Simulation summary

[r2SCAN-D4/SMD//B3LYP-D4] Hf(OH)3(OHfF2(OH)) → P(O)(OH)2(OHfF2(OH)) step in water (consuming H3PO4 and releasing Hf(OH)4), undissociated molecules at 1 mol/L in pure water, no explicit solvent (remark: checked against only a few measurements): ΔG_rxn at 25 °C = -6.3 kJ/mol